Simulation summary

Substitutional Cr on the Hf site (CrHf) in hafnium zirconate (HfZrO4) in Pc, no. 7 (polar orthorhombic phase, Hf and Zr in alternate (001) planes, charge -2, spin 2, about C1 symmetry, nucleus: Cr with 5 O at 2.05 to 2.28 Å, part of the defect and with the most spin) was studied in DD-PBE0 on HSE06 geometries (remark: not checked against measurements), where its quadrupole coupling eQVzz/h of ⁵³Cr equals 22.4 MHz.